F-43m InSb(100) on P21/c Ag2SiS3(001) by r²SCAN+rVV10 -> W$_{sep}$ 0.89 J m⁻², minimum atom–atom distance between film and substrate 2.65 Å, interface dipole barrier -0.11 eV
tetragonal YSi$_2$ (103)/MoO$_3$ (100) contact by r²SCAN+rVV10 with HSE06 band edges (remark: this method failed a lab check: a barrier's change between two metals on one substrate) -> E$_c$ − E$_F$ at the interface 0.18 eV, E$_F$ − E$_v$ at the interface 3.02 eV